First-principles data

crystal, space group, system, method, remark, E_f [eV]
CsLaCdTe3, Cmcm, "neutral La-on-Cd antisite, 36-atom cell, from the pure elements", DFT (PBEsol), -, -0.40
GaAl3P4, Amm2, "neutral V_{Al} defect (site 2 of 2), 32-atom cell, from the pure elements", hybrid DFT (HSE06), doubtful: it includes the strain energy of another functional's geometry, 5.76
HfIr2Zn, Fm-3m, "neutral V_{Zn} defect, 32-atom cell, from the pure elements", DFT (r2SCAN), -, 2.44
Ti4GaC2, Cmcm, "neutral Ga_{Ti} defect (14-fold site), 42-atom cell, from the pure elements", hybrid DFT (HSE06), doubtful: it includes the strain energy of another functional's geometry, 1.95
Pb2STe, R-3m, "neutral Pb_{S} defect, 32-atom cell, from the pure elements", DFT (r2SCAN), -, 3.08
Pd3CuO6, Cmmm, "neutral Cu-on-Pd antisite (4-fold site), 30-atom cell, from the pure elements", SevenNet-l3i5 (machine-learned potential), -, -0.47
Cs2AgIrCl6, Fm-3m, "neutral Cu_{i} defect, 30-atom cell, from the pure elements", MACE-MPA-0+D3(BJ) (machine-learned potential), -, 1.21
GeSi5, P63mc, "neutral Si vacancy (site 4 of 5), 48-atom cell, Ge-rich", hybrid DFT (HSE06), "doubtful: the cell, or its vacuum, may be too small for this result", 3.08
MgAu2Sn, P4/mmm, "neutral B_{i} defect, 32-atom cell, from the pure elements", OFR2, doubtful: it includes the strain energy of another functional's geometry, 2.01
Mg2Pd3As2, C2/m, "neutral V_{As} defect, 28-atom cell, from the pure elements", LAK, doubtful: it includes the strain energy of another functional's geometry, 0.71
Ti3SiO8, P2/m, "neutral Ti vacancy (site 1 of 2), 48-atom cell, from the pure elements", r2SCAN+D3(BJ), -, 15.33
SnSi6C, P3m1, "neutral C_{Si} defect (site 2 of 6), 32-atom cell, from the pure elements", DFT (r2SCAN), -, 1.33